DFT results

Compound  Space group  Method  Remark  Formation energy referenced to the Pmmm phases of CsKPdCl4 and CsKPdI4 [meV per atom]
CsKPdI2Cl2  P2/m, monoclinic  TM  doubtful: the cell and its end members may not have kept one structure  -4.706